Computed values

Calculations on an O atom (neighbours Ga at 1.88 Å (which has 4 O), In at 2.12 Å (5 O), In at 2.20 Å (6 O); 3.09 Å from the defect) at an O vacancy holding one H (charge -1; as H on metal; the missing O was bonded to 1 In and 2 Ga; nearest metals Ga at 1.6 Å, In at 2.3 Å, Ga at 2.6 Å, Zn at 3.5 Å and Ga at 3.5 Å) in amorphous InGaZnO4 of low density (5.53 g/cm³) with r2SCAN (remark: not checked against measurements; a learned potential made the glass; metals trap two of the electrons, and in HSE06 such forms are almost never as stable as charge +1; includes a lasting rearrangement of the glass; without the cell's charged background, about 0.2 eV higher per unit of positive charge; with the core hole its sign may differ) yield an O 1s binding energy shift in the initial-state approximation, relative to the O mean in the pristine film of -0.14 eV and an initial-state contribution to the O 1s binding energy shift, referenced to the same atom with no defect present of -0.47 eV. Calculations on the etch step (*O)3Hf(OH) + HCl(g) → (*O)3HfCl + H2O(g) (HCl replacing OH; Hf in place of the reacting Si atom) on α-cristobalite SiO2(101) slab terminated by 4.9 single Si–OH groups per nm² of surface (A_cell = 1.63 nm²) with HSE06-D3(BJ)//r²SCAN+rVV10 with a ωB97M-V cluster correction (remark: r2SCAN+rVV10 missed its lab check on barriers; a higher saddle may lie on the way; the saddle covers only a later part of the step) yield an activation barrier with respect to the path's initial configuration of 0.60 eV, a transition-state energy relative to the separated reactants of -0.91 eV and an overall energy barrier (largest increase from any state to a subsequent one, including desorption) of 1.10 eV. With HSE06 on r²SCAN+rVV10 geometries, we obtain for a 180° domain wall of (010) orientation in HfO2 in its polar orthorhombic Pca2_1 structure (ε_biaxial = -1% in the plane perpendicular to the polar axis, tetragonal pattern preserved, polar layers in register) (remark: not checked against measurements) a computed bandgap energy (of a single domain, on the supercell's k-mesh) of 6.13 eV, a computed bandgap energy (with the walls, on the supercell's k-mesh) of 6.02 eV, a valence-band edge shift with respect to the single domain of 0.14 eV and a CBM relative to the single-domain CBM of 0.02 eV. Calculations on the reaction chd* → cyclo[CH2CHCHCHCHCH]* + H* on Ru(10-15) (chd: 1,3-cyclohexadiene) with optB88-vdW//rev-vdW-DF2 (remark: the same calculation in rev-vdW-DF2 missed its lab check) yield an Ea from the adsorbed reactant of 0.32 eV and a transition-state energy referenced to the vapour-phase reactant of -2.65 eV. Calculations on a neutral In atom on Ga's site in 2×2 Ga adatom structure of clean GaN(0001) (in-plane supercell area 1.05 nm²) with r²SCAN+rVV10 yield a mean length of the In atom's bonds to the host (in an adatom's place) of 2.64 Å, a mean length of the In atom's bonds to the host (in the top atomic layer (a site that bears an adatom)) of 2.34 Å, a mean length of the In atom's bonds to the host (in the top atomic layer (a threefold site)) of 2.16 Å, a mean distance from In in the third atomic layer to its bonded host neighbours of 2.13 angstrom and a mean length of the In atom's bonds to the host (in the fifth atomic layer) of 2.12 Å.